Computed values

DD-PBE0 on HSE06 geometries gives silver incorporated on the gallium sublattice in β-Ga2O3 (charge +1, spin 1/2, on the Ga site with 6 O at a mean 2.00 Å, about C1 symmetry, nucleus: Ag with 6 O at 1.98 to 2.22 Å, part of the defect, 2.15 Å from the atom with the most spin) (remark: transition-metal guests' couplings missed their lab check; the orbital term is left out, and may be large) a silver-107 anisotropic hyperfine interaction parameter b (with A∥ = a + 2b) of -22.7 MHz.
PBEsol on HSE06 geometries gives silver incorporated on the aluminum sublattice in corundum (Al2O3) (charge +1, spin 1/2, about C1 symmetry, nucleus: Ag with 6 O at 1.96 to 2.12 Å, part of the defect and with the most spin) (remark: transition-metal guests' couplings missed their lab check; the orbital term is left out, and may be large) a silver-107 anisotropic hyperfine interaction parameter b (with A∥ = a + 2b) of -23.4 MHz.